Relaxed structures from a DFT study of cyclo[CCHCHCHCH] adsorbed on Ir(100)

They can include metastable forms and reference structures, such as a clean host or a free molecule. Learned potentials proposed many of the starting structures, and made any amorphous part.

A slab (C5H4Ir80), relaxed in rev-vdW-DF2 with the first 48 atoms held:
89
Lattice="10.9144 0 0 0 10.9144 0 0 0 25" pbc="T T F"
Ir 0 0 6
Ir 2.729 0 6
Ir 5.457 0 6
Ir 8.186 0 6
Ir 0 2.729 6
Ir 2.729 2.729 6
Ir 5.457 2.729 6
Ir 8.186 2.729 6
Ir 0 5.457 6
Ir 2.729 5.457 6
Ir 5.457 5.457 6
Ir 8.186 5.457 6
Ir 0 8.186 6
Ir 2.729 8.186 6
Ir 5.457 8.186 6
Ir 8.186 8.186 6
Ir 1.364 1.364 7.929
Ir 4.093 1.364 7.929
Ir 6.822 1.364 7.929
Ir 9.55 1.364 7.929
Ir 1.364 4.093 7.929
Ir 4.093 4.093 7.929
Ir 6.822 4.093 7.929
Ir 9.55 4.093 7.929
Ir 1.364 6.822 7.929
Ir 4.093 6.822 7.929
Ir 6.822 6.822 7.929
Ir 9.55 6.822 7.929
Ir 1.364 9.55 7.929
Ir 4.093 9.55 7.929
Ir 6.822 9.55 7.929
Ir 9.55 9.55 7.929
Ir 0 0 9.859
Ir 2.729 0 9.859
Ir 5.457 0 9.859
Ir 8.186 0 9.859
Ir 0 2.729 9.859
Ir 2.729 2.729 9.859
Ir 5.457 2.729 9.859
Ir 8.186 2.729 9.859
Ir 0 5.457 9.859
Ir 2.729 5.457 9.859
Ir 5.457 5.457 9.859
Ir 8.186 5.457 9.859
Ir 0 8.186 9.859
Ir 2.729 8.186 9.859
Ir 5.457 8.186 9.859
Ir 8.186 8.186 9.859
Ir 4.107 1.35 11.832
Ir 1.366 1.368 11.81
Ir 6.817 1.362 11.835
Ir 9.55 1.37 11.816
Ir 1.365 4.093 11.811
Ir 4.089 4.091 11.81
Ir 6.824 4.098 11.813
Ir 9.553 4.099 11.808
Ir 1.358 6.818 11.808
Ir 4.087 6.822 11.816
Ir 6.825 6.827 11.829
Ir 9.548 6.824 11.808
Ir 1.359 9.548 11.813
Ir 9.545 9.547 11.829
Ir 4.096 9.555 11.835
Ir 6.82 9.552 11.828
Ir 0.007 0.006 13.631
Ir 2.693 0.003 13.638
Ir -0.001 2.73 13.637
Ir 2.725 2.732 13.637
Ir 8.192 2.749 13.633
Ir 5.454 2.764 13.638
Ir 0.005 5.452 13.634
Ir 2.727 5.458 13.637
Ir 5.451 5.45 13.631
Ir 8.195 5.452 13.637
Ir 0.005 8.177 13.637
Ir 2.708 8.18 13.633
Ir 8.196 0.023 13.665
Ir 5.434 8.175 13.665
Ir 5.393 0.064 13.805
Ir 8.221 8.151 13.789
C 7.401 8.97 15.371
C 5.974 8.69 15.657
C 7.68 10.397 15.657
C 6.355 0.111 15.868
C 5.345 10.014 15.869
H 6.229 1.098 16.312
H 5.694 7.823 16.267
H 4.357 10.14 16.311
H 8.546 10.677 16.267

A slab (C5H4Ir80), relaxed in rev-vdW-DF2 with the first 48 atoms held:
89
Lattice="10.9144 0 0 0 10.9144 0 0 0 25" pbc="T T F"
Ir 0 0 6
Ir 2.729 0 6
Ir 5.457 0 6
Ir 8.186 0 6
Ir 0 2.729 6
Ir 2.729 2.729 6
Ir 5.457 2.729 6
Ir 8.186 2.729 6
Ir 0 5.457 6
Ir 2.729 5.457 6
Ir 5.457 5.457 6
Ir 8.186 5.457 6
Ir 0 8.186 6
Ir 2.729 8.186 6
Ir 5.457 8.186 6
Ir 8.186 8.186 6
Ir 1.364 1.364 7.929
Ir 4.093 1.364 7.929
Ir 6.822 1.364 7.929
Ir 9.55 1.364 7.929
Ir 1.364 4.093 7.929
Ir 4.093 4.093 7.929
Ir 6.822 4.093 7.929
Ir 9.55 4.093 7.929
Ir 1.364 6.822 7.929
Ir 4.093 6.822 7.929
Ir 6.822 6.822 7.929
Ir 9.55 6.822 7.929
Ir 1.364 9.55 7.929
Ir 4.093 9.55 7.929
Ir 6.822 9.55 7.929
Ir 9.55 9.55 7.929
Ir 0 0 9.859
Ir 2.729 0 9.859
Ir 5.457 0 9.859
Ir 8.186 0 9.859
Ir 0 2.729 9.859
Ir 2.729 2.729 9.859
Ir 5.457 2.729 9.859
Ir 8.186 2.729 9.859
Ir 0 5.457 9.859
Ir 2.729 5.457 9.859
Ir 5.457 5.457 9.859
Ir 8.186 5.457 9.859
Ir 0 8.186 9.859
Ir 2.729 8.186 9.859
Ir 5.457 8.186 9.859
Ir 8.186 8.186 9.859
Ir 1.36 1.364 11.812
Ir 4.099 1.369 11.829
Ir 6.837 1.371 11.837
Ir 9.546 1.362 11.84
Ir 1.355 4.096 11.809
Ir 4.085 4.101 11.812
Ir 6.815 4.097 11.83
Ir 9.525 4.074 11.835
Ir 1.362 6.824 11.811
Ir 4.089 6.832 11.808
Ir 6.822 6.827 11.812
Ir 9.553 6.817 11.809
Ir 1.369 9.55 11.809
Ir 9.559 9.548 11.801
Ir 4.096 9.557 11.82
Ir 6.824 9.561 11.826
Ir 2.724 0.001 13.64
Ir 0.018 2.732 13.636
Ir 2.707 2.734 13.631
Ir 0.001 5.459 13.639
Ir 2.723 5.461 13.634
Ir 5.441 5.49 13.633
Ir 8.182 5.491 13.633
Ir 0.007 8.181 13.634
Ir 2.729 8.19 13.634
Ir 5.452 8.19 13.639
Ir 8.192 8.176 13.627
Ir 0.021 10.902 13.636
Ir 5.469 0.034 13.703
Ir 5.421 2.762 13.672
Ir 8.227 10.798 13.742
Ir 8.199 2.83 13.838
C 7.717 0.918 15.32
C 6.237 0.914 15.53
C 5.9 2.373 15.715
C 8.288 2.143 15.861
C 7.188 3.072 15.919
H 5.879 0.221 16.31
H 9.28 2.273 16.292
H 5.044 2.667 16.334
H 7.252 4.082 16.325

A slab (C5H4Ir80), relaxed in rev-vdW-DF2 with the first 48 atoms held:
89
Lattice="10.9144 0 0 0 10.9144 0 0 0 25" pbc="T T F"
Ir 0 0 6
Ir 2.729 0 6
Ir 5.457 0 6
Ir 8.186 0 6
Ir 0 2.729 6
Ir 2.729 2.729 6
Ir 5.457 2.729 6
Ir 8.186 2.729 6
Ir 0 5.457 6
Ir 2.729 5.457 6
Ir 5.457 5.457 6
Ir 8.186 5.457 6
Ir 0 8.186 6
Ir 2.729 8.186 6
Ir 5.457 8.186 6
Ir 8.186 8.186 6
Ir 1.364 1.364 7.929
Ir 4.093 1.364 7.929
Ir 6.822 1.364 7.929
Ir 9.55 1.364 7.929
Ir 1.364 4.093 7.929
Ir 4.093 4.093 7.929
Ir 6.822 4.093 7.929
Ir 9.55 4.093 7.929
Ir 1.364 6.822 7.929
Ir 4.093 6.822 7.929
Ir 6.822 6.822 7.929
Ir 9.55 6.822 7.929
Ir 1.364 9.55 7.929
Ir 4.093 9.55 7.929
Ir 6.822 9.55 7.929
Ir 9.55 9.55 7.929
Ir 0 0 9.859
Ir 2.729 0 9.859
Ir 5.457 0 9.859
Ir 8.186 0 9.859
Ir 0 2.729 9.859
Ir 2.729 2.729 9.859
Ir 5.457 2.729 9.859
Ir 8.186 2.729 9.859
Ir 0 5.457 9.859
Ir 2.729 5.457 9.859
Ir 5.457 5.457 9.859
Ir 8.186 5.457 9.859
Ir 0 8.186 9.859
Ir 2.729 8.186 9.859
Ir 5.457 8.186 9.859
Ir 8.186 8.186 9.859
Ir 1.366 1.367 11.81
Ir 4.091 1.367 11.808
Ir 6.821 1.371 11.809
Ir 9.554 1.366 11.807
Ir 1.367 4.092 11.807
Ir 4.091 4.099 11.809
Ir 6.818 4.104 11.813
Ir 9.552 4.101 11.81
Ir 1.373 6.823 11.808
Ir 4.106 6.823 11.845
Ir 6.816 6.832 11.841
Ir 9.552 6.822 11.824
Ir 4.112 9.536 11.829
Ir 9.537 9.537 11.832
Ir 1.366 9.554 11.807
Ir 6.822 9.555 11.823
Ir 0.006 0.003 13.634
Ir 2.723 0.005 13.636
Ir 5.455 0.046 13.629
Ir 8.194 0.033 13.629
Ir 0.002 2.73 13.632
Ir 2.725 2.728 13.634
Ir 5.456 2.733 13.63
Ir 8.193 2.73 13.629
Ir 2.718 5.449 13.64
Ir 0.018 5.456 13.634
Ir 0.019 8.186 13.634
Ir 2.702 8.189 13.632
Ir 5.45 5.365 13.742
Ir 8.209 5.421 13.665
Ir 8.216 8.236 13.735
Ir 5.399 8.312 13.866
C 6.006 6.559 15.226
C 7.478 6.792 15.416
C 7.615 8.229 15.761
C 5.281 7.646 15.871
C 6.227 8.735 15.932
H 8.073 6.078 16.012
H 4.276 7.616 16.289
H 8.409 8.597 16.418
H 6.015 9.706 16.382

A slab (C5H4Ir80), relaxed in rev-vdW-DF2 with the first 48 atoms held:
89
Lattice="10.9144 0 0 0 10.9144 0 0 0 25" pbc="T T F"
Ir 0 0 6
Ir 2.729 0 6
Ir 5.457 0 6
Ir 8.186 0 6
Ir 0 2.729 6
Ir 2.729 2.729 6
Ir 5.457 2.729 6
Ir 8.186 2.729 6
Ir 0 5.457 6
Ir 2.729 5.457 6
Ir 5.457 5.457 6
Ir 8.186 5.457 6
Ir 0 8.186 6
Ir 2.729 8.186 6
Ir 5.457 8.186 6
Ir 8.186 8.186 6
Ir 1.364 1.364 7.929
Ir 4.093 1.364 7.929
Ir 6.822 1.364 7.929
Ir 9.55 1.364 7.929
Ir 1.364 4.093 7.929
Ir 4.093 4.093 7.929
Ir 6.822 4.093 7.929
Ir 9.55 4.093 7.929
Ir 1.364 6.822 7.929
Ir 4.093 6.822 7.929
Ir 6.822 6.822 7.929
Ir 9.55 6.822 7.929
Ir 1.364 9.55 7.929
Ir 4.093 9.55 7.929
Ir 6.822 9.55 7.929
Ir 9.55 9.55 7.929
Ir 0 0 9.859
Ir 2.729 0 9.859
Ir 5.457 0 9.859
Ir 8.186 0 9.859
Ir 0 2.729 9.859
Ir 2.729 2.729 9.859
Ir 5.457 2.729 9.859
Ir 8.186 2.729 9.859
Ir 0 5.457 9.859
Ir 2.729 5.457 9.859
Ir 5.457 5.457 9.859
Ir 8.186 5.457 9.859
Ir 0 8.186 9.859
Ir 2.729 8.186 9.859
Ir 5.457 8.186 9.859
Ir 8.186 8.186 9.859
Ir 1.364 1.369 11.809
Ir 4.093 1.359 11.812
Ir 6.825 1.354 11.809
Ir 9.553 1.362 11.811
Ir 1.371 4.095 11.82
Ir 4.098 4.098 11.829
Ir 6.83 4.086 11.812
Ir 9.561 4.089 11.808
Ir 1.375 6.823 11.826
Ir 4.1 6.837 11.837
Ir 6.826 6.815 11.83
Ir 9.556 6.822 11.812
Ir 4.09 9.546 11.84
Ir 6.803 9.525 11.835
Ir 1.362 9.559 11.801
Ir 9.546 9.553 11.809
Ir 2.716 0.021 13.637
Ir 5.46 0.018 13.636
Ir 8.187 0.001 13.639
Ir 10.91 0.007 13.634
Ir 0.004 2.729 13.634
Ir 2.73 2.724 13.639
Ir 5.463 2.707 13.63
Ir 8.19 2.723 13.634
Ir 8.219 5.441 13.633
Ir 0.004 5.451 13.64
Ir 8.22 8.182 13.633
Ir 10.905 8.192 13.627
Ir 5.491 5.421 13.672
Ir 2.765 5.469 13.703
Ir 2.612 8.225 13.741
Ir 5.56 8.199 13.84
C 3.646 7.716 15.319
C 3.653 6.236 15.529
C 5.114 5.91 15.715
C 5.804 7.204 15.919
C 4.867 8.296 15.861
H 5.413 5.058 16.337
H 2.961 5.869 16.305
H 6.813 7.274 16.328
H 4.988 9.29 16.289
